Task: estimate the r²SCAN+D3(BJ)-ATM result for NaBa2AgBr6 (space group #146) (at 2 GPa) (remark: doubtful; without LO-TO splitting).
Answer: ω_max(Γ) 230 1/cm